Formula	Symmetry	Case	Method	Remark	Result
monoclinic ordered Sr₀.₇₅Ca₀.₂₅Al₂	Cm, monoclinic	Eu-on-Sr substitution (next to 12 Al, 1 Ca and 3 Sr), site fraction 1/9	r²SCAN	-	near-Fermi-level density of states (DOS, window half-width ≈ 0.4 eV) 0.577 states/eV per atom; electron spin polarization in an energy window around E_F 20.84 %; net spin magnetisation per cell 7.203 μ_B; max. atomic spin moment m_s 6.512 μ_B
monoclinic intermetallic Ca₂YAu₃	C2/m, monoclinic	La-on-Y substitution, site fraction 1/4	PBEsol	-	near-Fermi-level density of states (DOS, window half-width ≈ 0.4 eV) 0.596 states/eV per atom
hexagonal intermetallic LaIr₂Al₃	P6/mmm, hexagonal	-	HSEsol	-	near-Fermi-level density of states (DOS, window half-width ≈ 0.4 eV) 0.369 states/eV per atom
tetragonal yttrium disilicide	-	Ag-on-Si substitution, 12.5% Ag doping	PBEsol	-	near-Fermi-level density of states (DOS, window half-width ≈ 0.4 eV) 0.336 states/eV per atom
Pd2PtB2	C2	-	PBEsol	-	near-Fermi-level density of states (DOS, window half-width ≈ 0.4 eV) 0.157 states/eV per atom; Voigt–Reuss–Hill shear modulus 68.69 GPa; E_VRH 186.6 GPa; highest Γ-point phonon frequency of the simulation cell 622.5 cm⁻¹; alloy formation enthalpy from the R3̄c parent compounds Pt₃B₂ and Pd₃B₂ -15.37 meV per atom; ν (Hill average) 0.358
rhombohedral strontium bismuth oxide Sr₃BiO₆	R3̄, rhombohedral	Sb-on-Bi substitution (site 2 of 2), site fraction 1/4	PBEsol	-	near-Fermi-level density of states (DOS, window half-width ≈ 0.4 eV) 0.871 states/eV per atom
tetragonal Ca₈Sb₅Te	I4̄, tetragonal	neutral vacancy on the Sb sublattice (site 1 of 2), 28 atoms/cell	PBEsol	doubtful: the average over energy may be far from the value at the Fermi level itself, and can even change the other way	near-Fermi-level density of states (DOS, window half-width ≈ 0.4 eV) 0.111 states/eV per atom
hexagonal zirconium oxide Zr₃O	P6₃22, hexagonal	-	r²SCAN+SOC	-	near-Fermi-level density of states (DOS, window half-width ≈ 0.4 eV) 0.630 states/eV per atom
tetragonal intermetallic Ca₂MgNi₂	P4/mbm, tetragonal	-	PBEsol	-	near-Fermi-level density of states (DOS, window half-width ≈ 0.4 eV) 0.655 states/eV per atom
Ru5Pt3	Cmm2	neutral Ru vacancy (next to 4 Pt and 8 Ru), 32-atom cell	SOGGA	-	near-Fermi-level density of states (DOS, window half-width ≈ 0.4 eV) 1.197 states/eV per atom
cubic copper bismuth oxide Cu₆BiO₈	Fm3̄m, cubic	-	PBEsol	-	near-Fermi-level density of states (DOS, window half-width ≈ 0.4 eV) 0.561 states/eV per atom
hexagonal intermetallic V₂W	P6₃/mmc, hexagonal	-	HISS	-	near-Fermi-level density of states (DOS, window half-width ≈ 0.4 eV) 0.369 states/eV per atom
trigonal hafnium molybdenum nitride HfMoN₂	P312, trigonal	-	r²SCAN+SOC	-	near-Fermi-level density of states (DOS, window half-width ≈ 0.4 eV) 0.317 states/eV per atom
Sr3CaFePtO8	Amm2	-	r²SCAN	-	near-Fermi-level density of states (DOS, window half-width ≈ 0.4 eV) 0.295 states/eV per atom; electron spin polarization in an energy window around E_F 4.35 %; max. atomic spin moment m_s 3.381 μ_B
TaNi5	F-43m	Fe substituting for Ni (16-fold site), 1 in 20	WC	-	near-Fermi-level density of states (DOS, window half-width ≈ 0.4 eV) 0.933 states/eV per atom; electron spin polarization in an energy window around E_F -19.61 %; net spin magnetisation per cell 3.563 μ_B; max. atomic spin moment m_s 2.589 μ_B
monoclinic titanium vanadium carbide Ti₂V₃C₄	C2/m, monoclinic	Ta-on-vanadium substitution (6-fold site), site fraction 1/9	LDA	-	near-Fermi-level density of states (DOS, window half-width ≈ 0.4 eV) 0.429 states/eV per atom
cubic iron aluminum germanide Fe₂AlGe	Pm3̄m, cubic	neutral He at an interstitial site, 32 atoms/cell	r²SCAN	-	near-Fermi-level density of states (DOS, window half-width ≈ 0.4 eV) 0.705 states/eV per atom
triclinic intermetallic Pt₈PdAl₂	P1̄, triclinic	neutral vacancy on the Al sublattice, 33 atoms/cell	PBEsol	-	near-Fermi-level density of states (DOS, window half-width ≈ 0.4 eV) 0.818 states/eV per atom
monoclinic intermetallic Ba₂SrPd₉	C2/m, monoclinic	neutral Pd self-interstitial, 36 atoms/cell	PBEsol	doubtful: it relaxed to a cell whose proportions differ from the given one's by over 8%	near-Fermi-level density of states (DOS, window half-width ≈ 0.4 eV) 0.674 states/eV per atom
TiNi5	F-43m	-	r²SCAN	-	near-Fermi-level density of states (DOS, window half-width ≈ 0.4 eV) 1.186 states/eV per atom; Voigt–Reuss–Hill shear modulus 107.1 GPa; E_VRH 275.4 GPa; second-order elastic constant C11 340.5 GPa; second-order elastic constant C12 151.2 GPa; second-order elastic constant C44 116.3 GPa
monoclinic intermetallic Pd₅In₆	C2/m, monoclinic	Au-on-Pd substitution (site 3 of 3), site fraction 1/15	HISS	-	near-Fermi-level density of states (DOS, window half-width ≈ 0.4 eV) 0.248 states/eV per atom
NbIr4Al5	P4/mmm	Ge substituting for Al (site 3 of 3), 1 in 20	PBEsol	-	near-Fermi-level density of states (DOS, window half-width ≈ 0.4 eV) 0.335 states/eV per atom
orthorhombic intermetallic PdAu₄Al	Amm2, orthorhombic	Ag-on-Pd substitution, site fraction 1/6	r²SCAN	-	near-Fermi-level density of states (DOS, window half-width ≈ 0.4 eV) 0.320 states/eV per atom
tetragonal lanthanum iridium rhodium antimonide LaIrRhSb₂	P4/nmm, tetragonal	neutral antisite Sb on the Rh sublattice, 30 atoms/cell	HSE06	-	near-Fermi-level density of states (DOS, window half-width ≈ 0.4 eV) 0.372 states/eV per atom